Calculated properties

- O2 adsorbed on fluorinated bixbyite In2O3(111), with 3.4 bridging F per nm², coverage 0.56 per nm², intact: r2SCAN+rVV10 (remark: not checked against measurements) adsorption energy (negative if bound) -0.25 eV
- La/Cl co-substituted anatase TiO$_{2}$ with 2 La on the Ti sublattice and 2 Cl on the O sublattice per 8 f.u., energetically preferred among sampled configurations, mechanically free: PBEsol (remark: the same calculation in r2SCAN+rVV10 missed its lab check; the rutile cell is probably only metastable; the rutile cell is partly reconstructed; the anatase cell is probably only metastable; the anatase cell is partly reconstructed; these methods wrongly put other TiO2 phases below rutile) energy relative to the rutile phase -11.1 meV per formula unit
- adsorbate-free Ir (111) facet, Si atom (in Cl2Si; bonded to 2 Cl, and to 3 Ir of the surface) of reacted Si2Cl6 (split into Cl2Si (on Ir), Cl3Si (on Ir) and Cl (on Ir)), adsorption density 0.98 nm⁻²: r2SCAN on r2SCAN+rVV10 geometries (remark: other products may be lower) Bader charge of Si (ground state) 2.15 e, Bader charge of Si (with the core hole, counting its charge) 1.02 e, adsorbate's gain of Bader electrons with the core hole (which overstates the charge transfer) 1.73
- C$_{2}$H$_{6}$/Cu$_{2}$O(111) adsorption system with a bare substrate, molecular adsorption, coverage 0.81 nm⁻²: ωB97M-V//r2SCAN+rVV10 adsorption energy (negative if bound) -0.57 eV
- dissociation of gaseous SbI into Sb and I atoms: r2SCAN-D4//ωB97X-D3(BJ) (remark: not checked against measurements) bond dissociation energy at 0 K 2.19 eV
- loss of one H atom from adsorbed AlH(CH$_{3}$)Cl to the surface, forming Al(CH$_{3}$)Cl* and H*, on Al-terminated Al$_{3}$Ta(110): rev-vdW-DF2 (remark: this method missed its lab check; the top lies below the separated reactants or products) activation barrier from the adsorbed reactant 0.46 eV, energy of the transition state relative to the gas-phase reactant -1.55 eV
- Ge-for-S substitution in a freestanding 1T-phase HfS$_{2}$ monolayer: HSE06 (remark: such sites, shapes and spins missed their lab check) Bader charge of the Ge atom (charge -2) -1.16 e
- ZrO$_{2}$ in P4$_{2}$/nmc, tetragonal, point defect Si$_{i}$, atoms exchanged with reservoirs of the pure elements: r2SCAN with HSE06 band edges (remark: a lower state may be missing; an unsure finite-size correction; not checked against measurements) formation energy with Fermi level in mid gap -1.03 eV, most stable charge with Fermi level in mid gap 4 e
- aqueous cleavage of the Si-C bond of SiF-CH2 at a corner of the cage Si4(CH2)6, whose other corners bear H (a cluster model of SiC) by F⁻, associative attack at 1 molar etchant, with 3 more water molecules included explicitly: PBE0-D3(BJ)/SMD//B3LYP-D4 (remark: this method missed its lab check) Gibbs energy of the reactant complex relative to the separated reactants (25 °C) 34.9 kJ/mol, Gibbs energy of the first transition state relative to the separated reactants (Si-F forms, 25 °C) 102.7 kJ/mol, Gibbs energy of the intermediate relative to the separated reactants (adduct, 25 °C) 98.6 kJ/mol, Gibbs energy of the second transition state relative to the separated reactants (Si-C breaks and 2 H transfers, 25 °C) 169.3 kJ/mol, Gibbs energy of the product complex relative to the separated reactants (25 °C) -10.2 kJ/mol
- interstitial H in amorphous In-Ga-Sn-Zn oxide (In:Ga:Sn:Zn = 2:1:1:2), total charge -1, r(H–Zn)₁ = 1.63 Å, r(H–Zn)₂ = 1.79 Å, r(H···O) = 2.49 Å to the nearest O: r²SCAN (remark: a learned potential made the glass; this method's wavenumbers just missed their lab check) highest harmonic wavenumber of H 1545 cm-1, Bader charge of H -0.44 e
- ZrCu4Ag in F-43m, r2SCAN structure: r2SCAN with spin–orbit coupling + Boltzmann transport with a constant mean free path (remark: not checked against measurements) transverse orbital magnetoresistance Δρ/ρ (averaged over three axes, with field times mean free path at 100 T nm) 0.80 %, transverse orbital magnetoresistance Δρ/ρ (averaged over three axes, with field times mean free path at 1000 T nm) 29 %, longitudinal orbital magnetoresistance Δρ/ρ (averaged over three axes, with field times mean free path at 100 T nm) 0.47 %, longitudinal orbital magnetoresistance Δρ/ρ (averaged over three axes, with field times mean free path at 1000 T nm) 10 %
- dissociative electron ionisation of isolated InCl$_{2}$(NH$_{2}$) (products: InCl$_{2}$, NH$_{2}$⁺, 2 e⁻): CCSD(T)//ωB97X-D3(BJ) (remark: not checked against measurements) thermochemical threshold energy at 0 K 14.10 eV
- Ce-doped tetragonal ZrO$_{2}$ (P42/nmc) with 6.25% of the cation sites substituted, in-plane cell vectors of the polar phase's (001) plane scaled by -1% biaxial strain, own orientation of lowest energy, one special quasi-random Zr$_{30}$Ce$_{2}$O$_{64}$ cell: LDA (remark: the same calculation in r2SCAN+rVV10 missed its lab check) energy relative to the polar Pca21 film -4.8 meV per formula unit
- amorphous Ga-Zn oxide (Ga:Zn = 1:5), Ga atom (neighbours O at 1.83, 1.86, 1.86 and 1.89 Å; nearest metal Zn at 2.91 Å; 5.05 Å from the defect) at an O vacancy (charge +1; the missing O was bonded to 4 Zn; nearest metals Zn at 1.8 Å, Zn at 2.3 Å, Zn at 2.5 Å, Zn at 2.7 Å and Zn at 3.1 Å): HSE06 on r2SCAN geometries (remark: not checked against measurements; a learned potential made the glass; it may ionize in a larger cell; this method's Ga and In couplings were 30 to 70% too small in two measured radicals; the isotropic part lacks core polarization; this form is never the stable one in HSE06) isotropic ⁶⁹Ga hyperfine coupling 83.3 MHz, principal ⁶⁹Ga hyperfine value (smallest in size) 80.2 MHz, principal ⁶⁹Ga hyperfine value (middle in size) 80.4 MHz, principal ⁶⁹Ga hyperfine value (largest in size) 89.2 MHz
- free pair of neutral neon and scandium atoms, lowest potential curve found, separated-atom asymptote set to zero: scalar-relativistic ωB97M-V (remark: not checked against measurements) interaction energy (0.9 Å apart) 70.10 eV, interaction energy (1 Å apart) 47.80 eV, interaction energy (1.1 Å apart) 32.37 eV, interaction energy (1.2 Å apart) 21.47 eV, interaction energy (1.3 Å apart) 13.99 eV, interaction energy (1.4 Å apart) 9.011 eV
- amorphous HfO$_{2}$ capacitor with TiN(001) electrodes and 5.2 excess O atoms per nm², Hf atom (bonded to 6 O at 1.98 to 2.21 Å; 2.1 Å from the defect's centre; 5.4 Å into the amorphous HfO2 from the electrode's outer plane) at an O vacancy (4.2 Å into the amorphous HfO2 from the electrode's outer plane) in a stack: r2SCAN ΔSCF (remark: atoms' shifts narrowly missed their lab check; one small model of the interface; the stack has a lower, rebuilt form; includes a wider rearrangement of the stack; the oxide's binding energies are probably too high) difference of the Hf 4f binding energy from that of gaseous HfF4 (the solid's counted from the Fermi level, and the gas's from the vacuum level) -8.93 eV